Simulation summary

compound & space group & functional & wavenumber of the most intense infrared band [1/cm] & infrared intensity I$_{IR}$ of the strongest IR-active phonon [km/mol] & total infrared intensity [km/mol] & maximum polar-mode LO frequency ω$_{LO}$ [1/cm] \\
\hline
Ag(O2)F & C2221 & r2SCAN and HSE06 & 1303 & 220 & 642 & 1329 \\
β-barium orthotitanate & - & DFT-r2SCAN & 701 & 1110 & 5123 & 822 \\
Cu2MgSiSe4 & I-42m & DFT-r2SCAN & 268 & 614 & 1814 & 431 \\
CsTiI$_{3}$ & C2/c & r2SCAN+U+rVV10 and PBEsol+U & 178 & 84.7 & 316 & 213 \\
MgGaAlO$_{4}$ & P4$_{1}$22 & DFT-r2SCAN & 428 & 1048 & 4770 & 834 \\
In$_{2}$Se$_{2}$S & C2/m & r2SCAN+rVV10 and r2SCAN & 295 & 363 & 1392 & 331 \\
Ba₄TeSeS₂ & P2/m, #10 & r2SCAN+rVV10 and r2SCAN & 151 & 424 & 2225 & 231 \\
Bi$_{2}$Pd(SeO$_{3}$)$_{4}$ & P2$_{1}$/c & DFT-r2SCAN & 616 & 2384 & 13564 & 834 \\
Sm(SeO3)Cl & Pnma & DFT-r2SCAN & 648 & 1055 & 3654 & 903 \\
potassium tetraselenoantimonate & R3c & r2SCAN+rVV10 and r2SCAN & 157 & 255 & 877 & 261 \\
Cu$_{3}$Mo$_{2}$O$_{10}$ & P2$_{1}$/c & r2SCAN and HSE06 & 755 & 4592 & 15750 & 979 \\
MnTiVSe2S2 & Cm & r2SCAN and PBEsol+U & 267 & 767 & 2945 & 392 \\
stannite copper cadmium germanium sulfide & - & DFT-r2SCAN & 359 & 553 & 1739 & 388 \\
MgZrSe$_{2}$ & P6$_{3}$/mmc & DFT-r2SCAN & 290 & 473 & 976 & 346 \\
MgZnRhO$_{4}$ & Imma & PBEsol+U & 522 & 1334 & 4468 & 678 \\
ScGeTaO$_{6}$ & P4$_{2}$nm & DFT-r2SCAN & 271 & 2316 & 11484 & 818 \\
AgZrF$_{5}$ & Immm & DFT-r2SCAN & 533 & 807 & 2494 & 655 \\
KLi$_{6}$IrO$_{6}$ & R$\bar{3}$m & r2SCAN and HSE06 & 489 & 5275 & 8496 & 727 \\
Y$_{3}$NbO$_{7}$ & C222$_{1}$ & DFT-r2SCAN & 356 & 1841 & 13347 & 863 \\
Sr₃ZnIrO₆ & C2/c, #15 & PBEsol+U & 573 & 933 & 6904 & 634 \\
SrIn2P2 & P63/mmc & r2SCAN+rVV10 and r2SCAN & 262 & 1691 & 2564 & 320 \\
Cs$_{2}$Cu$_{3}$ZrF$_{12}$ & R$\bar{3}$m & r2SCAN and HSE06 & 494 & 1338 & 4257 & 603 \\
Sr$_{2}$YSbO$_{6}$ & P2$_{1}$/c & DFT-r2SCAN & 355 & 894 & 7838 & 719 \\
scandium carbodiimide & R$\bar{3}$c & DFT-r2SCAN & 2082 & 14810 & 23322 & 2270 \\